{"formula": "monoclinic Au2Ga2Te3Se", "sg": "#5", "xc": "HSEsol", "computed direct gap E_g^dir [eV]": 0.22, "bandgap calculated with spin–orbit coupling (SOC) [eV]": 0.07, "theoretical density [g/cm^3]": 7.46, "ΔE vs. competing phases [meV per atom]": 33}
{"formula": "cubic Ca3Al2Si3O12", "sg": "#230", "xc": "r2SCANh", "static dielectric constant": 8.4, "expt.": "static permittivity = 8.53 (grossular, 298 K)"}
{"formula": "tetragonal LuFe4Al8", "sg": "#139", "xc": "r²SCAN", "magnetic moment [Bohr magnetons per atom]": 0.52}
{"formula": "cubic ZrNbFe4", "sg": "#216", "xc": "r²SCAN", "formation energy from the elements [eV/atom]": -0.09}